DFT results

formula	symmetry	system	theory	remark	result
Sn2AgCuN2O2	#6	-	MACE-MPA-0 (machine-learned potential)	-	ΔH_f -0.4 eV/atom
ZnRb2F6	#225	in the unit cell of Rb2HgF6	r2SCAN	without LO-TO splitting	top zone-centre optical mode 494 cm-1
Ni2TiZrGe4	#99	at p = 15 GPa	rev-vdW-DF2	-	volume per atom 14 Å3/atom
KLuTe2	R-3m	-	WC	-	calculated VBM–CBM gap 1.3 eV